Mg5Rh4Pt (P4/mmm) was studied in DFT-HSE06, where its density of states within about 0.4 eV of the Fermi level equals 0.322 states/eV per atom.

Ru replacing Co (Ru_Co) (next to 4 Mn and 8 Ni) in tetragonal MnFeCo2Ni4 (P4/mmm) (1 in 8) was studied in DFT-PBEsol, where its density of states within about 0.4 eV of the Fermi level equals 1.079 states/eV per atom, its spin polarisation near the Fermi level equals -7.32 % and its largest spin moment on one atom equals 2.728 μB.

A neutral Sc vacancy (6-fold site) in Sc5CSe4 (I4/m) (30-atom cell) was studied in DFT-PBEsol, where its density of states within about 0.4 eV of the Fermi level equals 0.428 states/eV per atom.

N substituting for O in Ca3ZnO (R-3m) (1 in 7) was studied in DFT (LDA), where its density of states within about 0.4 eV of the Fermi level equals 0.642 states/eV per atom.